First-principles data

Task: estimate the DFT-PBE result for a TaNbC(11-20) slab [P3m1] (4.7 Å slab).
Answer: density of electronic states g(E) within roughly 0.2 eV on either side of the Fermi level 0.845 states/eV per atom

Q: What does DFT-PBEsol give for Sc6AlIn3N10 [Pm]?
A: The V/N is 11 Å3/atom.

Q: What does DFT-PBEsol give for a Zr substitutional in Hf [Cmcm] (biaxial ε_∥ = +0.75% on (10-10), 6.25% Zr)?
A: The a is 3.180 Å, the b-axis lattice constant is 5.440 Å, the c-axis length is 5.027 Å, the doped-site bond distance d_avg, averaged over the 12 nearest neighbours is 3.141 Å and the ΔV/V (per-atom volumes) is 0.020 %.

Q: What does DFT-PBE give for a WCrSi4(100) slab [Cmmm] (4.4 Å slab) (remark: doubtful)?
A: The computed E_g is 0.0 eV.

Q: What does RPBE give for the (100) surface of ZnSnO3 [C2/m] (6.3 Å film)?
A: The EA is 5.3 eV.

Task: estimate the r2SCAN+rVV10 result for a nanosheet of In4Ga2TeSe5 [Cm] (1L).
Answer: ionization potential 5.8 eV

Task: estimate the PET-OMAD-S (machine-learned potential) result for the (11-20) surface of Sn2GeSi [R3m] (8.7 Å film, hydrogen-capped).
Answer: excess energy per unit surface area vs. the bulk and free H2 molecules 0.355 J/m²

Q: What does DFT-PBEsol give for a nanosheet of NbS2 [P63/mmc] (2-layer stack)?
A: The E_vac − E_F is 6.2 eV.